First-principles data

- bond cleavage in gaseous SiFCl2I⁻ yielding SiFCl2⁻ and a neutral I atom: ωB97M-V//ωB97X-D3(BJ) (remark: not checked against measurements) dissociation energy at 0 K 1.36 eV
- amorphous InZnO_x (In/Zn = 1/2), Zn atom (neighbours O at 1.96, 1.96, 2.00 and 2.00 Å; H at 1.69 Å; nearest metal Zn at 2.96 Å; 1.69 Å from the defect) at interstitial H (charge 0; as H on metal; nearest metals Zn at 1.7 Å, In at 2.1 Å, In at 2.5 Å, Zn at 2.9 Å and Zn at 3.0 Å): r²SCAN (remark: a learned potential made the glass; the structure isn't a minimum in HSE06; the isotropic part lacks core polarization; this form is never the stable one in HSE06) contact hyperfine coupling to the Zn-67 nucleus -57.1 MHz, principal ⁶⁷Zn hyperfine coupling constant of smallest magnitude -40.7 MHz, ⁶⁷Zn hyperfine tensor eigenvalue of second-largest magnitude -54.2 MHz, ⁶⁷Zn hyperfine tensor eigenvalue of greatest magnitude -76.4 MHz
- gaseous ZnEt(NCMe), name: (acetonitrile)(ethyl)zinc: ωB97M-V//ωB97X-D3(BJ) (remark: not checked against measurements) adiabatic electron affinity EA_ad (anion fragments into a weakly bound complex) 1.11 eV
- ruthenium (space group #194), N(i) center, under 1 bar of N2, if no compound forms: PBEsol on rescaled r2SCAN geometries (remark: the same calculation in r2SCAN missed its lab check on heats of solution) log10 of the nitrogen solubility (atoms per host atom) at 100 °C -25.8, log10 of the nitrogen solubility (atoms per host atom) at 400 °C -16.3, log10 of the nitrogen solubility (atoms per host atom) at 800 °C -11.8
- 4H-SiC (space group P63mc), F on C's site, on the 2b site with 4 Si neighbours at a mean 1.88 Å: r²SCAN F local moment for q = 0 (PAW sphere) 0.01 Bohr magnetons
- gaseous WCl5(OEt)⁻, doublet, anion of: pentachloro(ethoxo)tungsten: ωB97X-D3(BJ) maximum Hirshfeld spin population on a single Cl atom 0.06, ethoxy group spin population (Hirshfeld) -0.02
- thermal ALD of RuAl on Al-terminated RuAl(100) from Ru(EtCp)2, then Al(CH3)2Cl, then H2, doses: 10 Pa for 2 s then 100 Pa for 10 s then 100 Pa for 10 s, with 5 s purges: a mean-field microkinetic model on r2SCAN+rVV10//rev-vdW-DF2 (worse than guessing on published processes) (remark: this model missed its lab check; depends on steps whose barriers are unknown; the model has no sink for the precursor's carbon, so any that stays limits growth; no growth of RuAl, with solid C favoured; that may be false, as this functional puts deposition too far uphill) net areal density of Al atoms added per cycle at 100 °C 0.00 atoms/nm², net areal density of Ru atoms added per cycle at 100 °C 0.00 atoms/nm²
- SiH3I* on Si-terminated Mo3Si(110): optB88-vdW//rev-vdW-DF2 (remark: the same calculation in rev-vdW-DF2 missed its lab check on binding energies; some starts fell apart, so it may be short-lived) harmonic ΔG_ads at 200 °C, 10 Pa -0.30 eV, harmonic ΔG_ads at 300 °C, 10 Pa -0.04 eV, harmonic ΔG_ads at 400 °C, 10 Pa 0.22 eV